r2SCAN+rVV10 predicts that a 5-atom Mo cluster on Si(111), with one CH3 on each top Si atom (lowest form found, unreacted with the surface) (remark: this method missed its lab check; an atom lies within the surface; includes the cost of raising sunken adatoms to the surface; rests on an intact structure that is metastable against reacting with the surface) has an average adatom–adatom binding energy per atom of the cluster, isolated-adatom reference (positive = attractive) of 0.60 eV.

r2SCAN+rVV10 predicts that Cu_5 cluster on the clean TiN(100) surface (most stable cluster geometry obtained, surface reaction not included) (remark: this method missed its lab check) has an average adatom–adatom binding energy per atom of the cluster, isolated-adatom reference (positive = attractive) of 1.06 eV, a binding energy of one atom to the rest of the adsorbed cluster, relative to an isolated adatom (positive if bound) of 1.78 eV, a formation energy per atom relative to the bulk metal of 1.12 eV, an average binding energy per atom of the supported cluster, free-atom reference (positive = bound) of 3.01 eV and a fragmentation energy, N → 3 + 2 atoms, both fragments adsorbed of 2.03 eV.